{"formula": "wurtzite AlN", "sg": "P63mc", "case": "Y on Al's site next to a vacancy of N, charge +2, spin 1/2, about Cs symmetry, nucleus: Al with 4 N at 1.86 to 1.91 Å, 2.92 Å from the atom with the most spin, mean of 2 alike", "xc": "HSE06", "remark": "the isotropic part lacks core polarization", "a_iso(²⁷Al) [MHz]": 8.53, "²⁷Al anisotropic hyperfine constant b (A∥ = a + 2b) [MHz]": 0.69}